Simulation summary

C54 NbSi2 | PET-MAD-S 1.6 (machine-learned potential) (remark: without LO-TO splitting) | maximum zone-center phonon frequency (no LO-TO splitting) 411 cm⁻¹
barium calcium zirconium oxide BaCaZr2O6 (P4/mmm, #123) | PBE+rVV10L (remark: doubtful: it includes the strain energy of another functional's geometry) | E − E(Amm2) 16.68 meV per atom
ilmenite-type MgSnO3 (R-3, #148) | PET-OMat-S (machine-learned potential) | shear modulus (VRH average) 73.09 GPa | isotropic Young's modulus in the Voigt–Reuss–Hill (VRH) scheme 186.6 GPa | C11 270.1 GPa | C12 112.6 GPa | C13 73.72 GPa | C33 210.2 GPa
hafnium niobium oxide HfNbO4 (P-4m2, #115) | MACE-MPA-0 (machine-learned potential) (remark: without LO-TO splitting) | maximum zone-center phonon frequency (no LO-TO splitting) 603 cm⁻¹
SrAl2HfO6 (R32) | rSCAN | average electron effective mass 0.72 m₀
sodium lithium niobium oxide NaLiNb2O6 (Cmmm, #65) | DFT-r2SCAN (remark: doubtful: it includes the strain energy of another functional's geometry) | formation energy -2.76 eV/atom
tin selenide SnSe2, 2D form, isotropic in-plane strain of -1.5% | DFT-HSE06 | CBM depth below vacuum 4.93 eV
hcp Nb (P63/mmc) | DFT-PBEsol | DOS near EF (about ±0.2 eV) 1.333 states/eV per atom | Fermi velocity averaged over the Fermi surface 5.076 10⁵ m/s